Computed values

Q: What does LDA+U give for NiV₂F₁₂ in P1̄, #2?
A: The net spin moment is 0.1 μ_B/atom.

Q: What does LDA give for the (112̄0) UAuSn surface in P6₃/mmc, #194 (7.5 Å thick)?
A: The net spin moment is 0.9 μ_B/atom.

Q: What does PBEsol give for UHg₂ in P6/mmm, #191?
A: The net spin moment is 1.1 μ_B/atom.

Task: estimate the PBEsol result for Fe₂Ir in C2/m, #12 (remark: doubtful: it relaxed to a cell whose proportions differ from the given one's by over 8%).
Answer: net spin moment 1.5 μ_B/atom

Task: estimate the HISS result for Cs₄RuO₄ in C2/m, #12.
Answer: net spin moment 0.2 μ_B/atom

Q: What does r2SCAN+rVV10 give for the (112̄0) CoNiCu₃ surface in R3m, #160 (7.4 Å thick)?
A: The net spin moment is 0.5 μ_B/atom.

Task: estimate the PBEsol result for the (110) MoCoGa surface in I4mm, #107 (13.7 Å thick).
Answer: net spin moment 0.0 μ_B/atom

Q: What does TASK give for the (110) CrAl surface in Imma, #74 (8.6 Å thick) (remark: doubtful)?
A: The net spin moment is 0.8 μ_B/atom.

Q: What does PBEsol+SOC give for the (100) Co₂Ni₃Al₂ surface in C2/m, #12 (3.7 Å thick)?
A: The net spin moment is 0.5 μ_B/atom.

Task: estimate the PBEsol+SOC result for RbGdO2 in R-3m.
Answer: net spin moment 1.7 μ_B/atom

Q: What does PBEsol+SOC give for CrRh₄ in I4/m, #87?
A: The net spin moment is 0.3 μ_B/atom.

Q: What does PBEsol give for the (100) CeRh₂Ge₂ surface in I4/mmm, #139 (8.2 Å thick)?
A: The net spin moment is 0.1 μ_B/atom.